NbNiAl2 (I-4m2) was studied in PBE (remark: doubtful: it includes the strain energy of another functional's geometry), where its enthalpy of formation equals -0.27 eV per atom.
lithium copper sulfide (LiCuS) (P4/nmm) was studied in PBE0 (remark: doubtful: it includes the strain energy of another functional's geometry), where its ΔE vs. F-43m order equals 28.35 meV/atom.
Within PBE, ZrSiC2 (P3m1) is found to have an orientationally averaged effective hole mass (harmonic average) of 0.805 m₀.
TiOF (R-3m) was studied in PBE, where its magnetization M equals 0.33 Bohr magnetons per atom.
Within SCAN, tantalum vanadium oxide (TaVO5) (P2_1/m) is found to have an orientationally averaged effective hole mass (harmonic average) of 2.550 m₀.
A two-dimensional structure of ordered Ge0.25Sn0.75O was studied in PBEsol, where its electron affinity (EA) equals 2.78 eV.
Within GW (G₀W₀@LDA), trigonal In2S3 (P-3m1) (-2% biaxial strain in the (0001) plane) is found to have a calculated E_g of 1.31 eV. Experiment gives In2S3 (γ, P-3m1) an optical gap of 1.44 eV (300 K, Sb-doped, absorption).
Ca2PI (R-3m) (-1.2% uniaxial strain along [11-20]) was studied in PBE, where its lowest Γ-point phonon frequency excluding acoustic modes (imaginary reported as negative) equals 60.83 cm^-1.
Within rSCAN, cesium cobalt bromide (Cs3CoBr5) (I4/mcm) (spins alternating (101) planes) (remark: doubtful: it includes the strain energy of another functional's geometry) is found to have an energy difference ΔE relative to the calculation started from ferromagnetic (FM) order of 0.05 meV per Co atom.
ordered LiTa0.5Nb0.5O3 (C2) was studied in MS2, where its orientationally averaged effective hole mass (harmonic average) equals 1.587 m₀.
ordered Hf0.25Zr0.75Si2 (Amm2) was studied in PBEsol (remark: doubtful: it includes the strain energy of another functional's geometry), where its enthalpy of formation equals -0.73 eV per atom.
Within r2SCAN, Cd3B2Ge3C2 (P-6m2) (at 3 GPa) is found to have a V/N of 15.2 Å3/atom.
ordered Ba0.5Sr0.5PbO3 (Fm-3m) was studied in MACE-MPA-0 (machine-learned potential), where its lowest Γ-point phonon frequency excluding acoustic modes (imaginary reported as negative) equals -185.2 cm^-1.
ZrGeO4 (P-4m2) was studied in PBEsol (remark: doubtful), where its orientationally averaged effective hole mass (harmonic average) equals 1.587 m₀.
copper silver bromide (CuAgBr2) (P-4m2) was studied in GW (G₀W₀@PBE), where its calculated E_g equals 1.07 eV.
Within PBEsol, Zn2SbBr (P3m1) is found to have an enthalpy of formation of -0.21 eV per atom.